Simulation summary

When the SiF3-N(SiH3)2 + HF reaction in water (Si–N bond breaking, silicon nitride cluster model) (no additional explicit waters, 1 M etchant, associative pathway) is calculated with r2SCAN-D4/SMD//B3LYP-D4 (remark: this method missed its lab check; the change with temperature is unreliable; ωB97M-V's Si-N barriers are far below those from measured etch rates), the per-bond log10 TST rate (rate in s⁻¹) for 1 M etchant at T = 80 °C is -0.7.
We ran r2SCAN on the F interstitial in tungsten silicide (I4/mmm, No. 139) (other low-energy F position, 1 Si + 2 W coordination, distance to nearest ideal Si site 1.04 Å) (remark: not checked against measurements) and found that its ZPE-uncorrected site energy measured from the r2SCAN-preferred fluorine site (coordination of 1 Si and 1 W) is 0.13 eV.
We ran HSE06 ΔSCF on r2SCAN geometries on the Be–H complex (Be_B–H_i) in h-boron nitride (at the measured lattice, charge 0, atom: Be with 3 N at 1.53 to 1.65 Å, part of the defect) (remark: such values missed their lab check, which had only other elements) and found that its Be 1s BE shift referenced to the beryllium-on-boron defect with charge -1 is 2.17 eV.
We ran transition-state theory with Eckart tunneling on ωB97M-V//ωB97X-D3(BJ) on the gas-phase reaction RuOF4 + (CH3)3CNH2 → RuO((CH3)3CNH)F3 + HF (remark: this method missed its lab check on rates; overstated, as the saddle lies below the reactants) and found that its log10 of the per-collision reaction probability at 100 °C in the high-pressure limit is -0.1, its log10 of the per-collision reaction probability at 200 °C in the high-pressure limit is -0.7, its log10 of the per-collision reaction probability at 300 °C in the high-pressure limit is -1.5 and its log10 of the per-collision reaction probability at 400 °C in the high-pressure limit is -2.1.
We ran CCSD(T)//ωB97X-D3(BJ) on the gas-phase dissociative ionization e⁻ + BMe2(dmae) → BMe(dmae) + CH3⁺ + 2 e⁻ (dmae: 2-dimethylaminoethoxo) (remark: not checked against measurements) and found that its minimum energy thermochemically required for the reaction at 0 K is 13.92 eV.
We ran r2SCAN+rVV10 on the band of the bend of OH bonded to Si (mixed with the Si-O stretch of OH bonded to Si; motion of the slab's own bonds; the 2nd highest in wavenumber of 3 such; one mode per cell) at the reacting site before the step Hf-O-H* + TiCl4 → Hf-O-TiCl3* + HCl (earlier: HfCl4 binds at O-H and loses Cl as HCl, then H2O replaces the grafted group's Cl with OH, releasing HCl (three times)) on α-cristobalite SiO2(101) surface with 4.9 single silanol groups per nm² (1.6 nm² surface cell) (remark: not checked against measurements) and found that its integrated IR absorption intensity per cell, polarised along the surface normal is 6.5 km/mol.
When O interstitial near the interface of SiO2 on the (0001) and (000-1) faces of 4H-SiC, model 3 (2.8 Å into the amorphous SiO2 from interface 1, the Si face, (0001), of 4H-SiC against SiO2, bonded to 2 Si at charge 0, bonded to 2 Si at charge -2, Fermi level at the VBM of 4H-SiC, against O2 molecules) is calculated with HSE06 (remark: one site in one model; the defect moves or rebonds away from this site; not checked against measurements), the E_f (q = 0) is 1.66 eV.
When the step MoF5* + SiI3* → MoF4* + SiFI3* on the Mo/Si-terminated (110) facet of tetragonal MoSi2 is calculated with optB88-vdW//rev-vdW-DF2 (remark: this method puts whole depositions too far uphill), the ΔE_rxn (species adsorbed separately) is -0.94 eV.